Within DFT-HSE06, Al2Zn2SiGeO8F2 (C2) is found to have an atomic volume of 10.3 Å³ per atom.